| Crystal | System | Theory | Remark | Result |
|---|---|---|---|---|
| an O vacancy holding one H in amorphous In-Sb oxide (In:Sb = 5:1) | mean over sites, Fermi level at the conduction band minimum, against ½O2 and ½H2 | HISS | a learned potential made the glass; not checked against measurements; some of its traps are shallow in r2SCAN, and may ionise in a larger cell | E<sub>form</sub>, charge state -1 4.22 eV |
| a-SiO<sub>2</sub> (4.1 OH/nm²) | gain peak (mostly the O-H stretch of weakly hydrogen-bonded OH bonded to Si) in the infrared difference spectrum (after less before, reacting groups only, field normal to the surface, 20 cm-1 line width) of the step O-H* + SiH3(NiPr2) → O-SiH3* + HNiPr2, 1.5 nm² per periodic cell | r2SCAN+rVV10 | such values missed their lab check in r2SCAN+rVV10; one small patch, and a learned potential made the glass; the product may have lower forms | harmonic frequency 3753 cm^-1 |